ScHfCoZn [P4mm], (110) surface, 4.5 Å film by r2SCAN => surface energy 1.70 J/m^2
Y2FeCo3 [P63/mmc], (10-10) surface, 8.8 Å film by HSE06 (remark: doubtful: the cells may be in different spin or electronic states, so their differences needn't come from the stated change) => density of states within about 0.2 eV of the Fermi energy 0.372 states/eV per atom, near-E$_F$ spin polarization 15.68 %, largest single-site spin moment (m$_{max}$) 3.046 μ_B